r²SCAN+rVV10 predicts that an isolated HfO2(101) slab of 6 cation layers cleaved from the bulk polar orthorhombic Pmn21 phase (positive termination with F⁻ attached, negative termination with O substituted by F, 1 of each per 26 Å² in-plane cell, indices in the 3.4 × 5.1 × 3.8 Å basis) (remark: not checked against measurements; it may have no barrier to the lower form; only metastable) has an average Bader charge on the cations of cation plane 1, counting from the surface with positive polarization charge of 2.63 e, an average Bader charge on the cations of cation plane 2, counting from the surface with positive polarization charge of 2.67 e, an average Bader charge on the cations of cation plane 3, counting from the surface with positive polarization charge of 2.66 e, an average Bader charge on the cations of cation plane 4, counting from the surface with positive polarization charge of 2.65 e, an average Bader charge on the cations of cation plane 5, counting from the surface with positive polarization charge of 2.65 e and an average Bader charge on the cations of cation plane 6, counting from the surface with positive polarization charge of 2.63 e.
r²SCAN+rVV10 predicts that an unsupported (001) nanosheet comprising 6 cationic layers of m-ZrO2 (P21/c) (4 H2O adsorbed on each surface per 27 Å² cell) (remark: not checked against measurements) has a mean QTAIM charge of the cations in cation plane 1 from the surface (top and bottom averaged) of 2.68 e, a mean QTAIM charge of the cations in cation plane 2 from the surface (top and bottom averaged) of 2.67 e and a mean QTAIM charge of the cations in cation plane 3 from the surface (top and bottom averaged) of 2.67 e.
r²SCAN+rVV10 predicts that a free-standing (100) film of 8 cation layers cut from tetragonal (P42/nmc) Hf0.5Zr0.5O2 (indexed on a 3.6 × 3.6 × 5.2 Å cell, Hf and Zr in alternate planes, at +1.5% biaxial strain, bare) (remark: not checked against measurements; the film left that phase as it relaxed, and what it became depends on the search) has a mean QTAIM charge of the cations in cation plane 1 from the surface (top and bottom averaged) of 2.61 e, a mean QTAIM charge of the cations in cation plane 2 from the surface (top and bottom averaged) of 2.64 e, a mean QTAIM charge of the cations in cation plane 3 from the surface (top and bottom averaged) of 2.65 e and a mean QTAIM charge of the cations in cation plane 4 from the surface (top and bottom averaged) of 2.66 e.